Compound & Symmetry & Method & E$_f$ [eV/atom] \\
\hline
Mn3FeS6 & P1 & r2SCAN+rVV10 & -0.73 \\
rhombohedral Sn$_3$GeTe$_4$ & R3m & r2SCANh & -0.19 \\
Ag3BiTe4 & C2/m & r2SCAN+rVV10 & -0.09 \\
Ti2GeC MAX phase & P63/mmc & DFT-r2SCAN & -0.89 \\
LaBiS3 & Pnma & r2SCAN+rVV10 & -1.47 \\
orthorhombic Mn$_2$LaRa$_3$O$_8$ & Amm2 & DFT-r2SCAN & -2.71 \\
orthorhombic ScAsS & Pnma & r2SCAN+rVV10 & -1.57 \\
rhombohedral In$_2$YSe$_4$ & R$\bar{3}$m & rev-vdW-DF2 & -0.92 \\
monoclinic In$_5$CsS$_8$ & C2/m & DFT-r2SCAN & -0.90 \\
monoclinic InTeSe & C2/m & r2SCAN+rVV10 & -0.41 \\
rhombohedral Y$_8$Ge$_3$Te$_4$Se & R$\bar{3}$m & r2SCAN+rVV10 & -1.57 \\
Hf2Zr2O & Cmce & DFT-r2SCAN & -1.20 \\